{"formula": "In4TeSeS2", "case": "sheet, -1% uniaxial strain in its plane, at right angles to a shortest lattice vector", "xc": "r²SCAN", "computed VBM–CBM gap [eV]": 1.86}
{"formula": "Ca₆AuMg", "sg": "C2/m", "xc": "GGA-PBE", "D(E) averaged from about 0.2 eV below to about 0.2 eV above EF [states/eV per atom]": 1.159}
{"formula": "Fe₇CoPdNi₅", "sg": "P4mm", "xc": "MACE-MPA-0 (machine-learned potential)", "remark": "without LO-TO splitting", "highest phonon wavenumber at q = 0 (without LO–TO splitting) [1/cm]": 243}
{"formula": "BaAuInAs₂", "sg": "P3m1", "xc": "HSE", "computed VBM–CBM gap [eV]": 0.00}
{"formula": "In3GaS4", "sg": "P3m1", "xc": "PET-OMat-S+D3(BJ) (machine-learned potential)", "Voigt–Reuss–Hill shear modulus [GPa]": 15.68, "VRH Young's modulus [GPa]": 40.06, "C11 [GPa]": 77.24, "C12 [GPa]": 26.54, "C13 [GPa]": 13.35, "C33 [GPa]": 34.76}
{"formula": "pyrite-type zinc diselenide", "xc": "GGA-PBEsol", "remark": "doubtful: the k-points may have missed a band edge, or a crossing of bands", "electron effective mass [m0]": 0.38}
{"formula": "Ti₃MoSi₃Ge", "sg": "Pmm2", "case": "+0.8% biaxial strain in the (100) plane", "xc": "GGA-PBEsol", "atomic volume [A^3/atom]": 14.6}
{"formula": "SnGe4SiN8", "sg": "Pm", "case": "-2.4% uniaxial strain along [100]", "xc": "GGA-PBEsol", "lattice constant a [Å]": 7.867, "cell length b [Å]": 3.115, "c-axis lattice parameter [Å]": 8.173, "density ρ [g cm⁻³]": 5.194, "mean NN distance [Å]": 1.819, "minimum first-shell coordination distance d_min of Ge [Å]": 1.806}